formula  system  theory  remark  ionization energy [eV]
Sb2OTe2  sheet, -1.5% biaxial strain in its plane  PBE+D3(BJ)  -  4.56
GeSb2Te4  2D sheet  HSE06  doubtful  4.83
TlGaSSe  2D sheet  r2SCAN+D3(BJ)  doubtful  6.09
HfPtSSe3  2D sheet, +3% equibiaxial in-plane strain  PBE  doubtful  5.64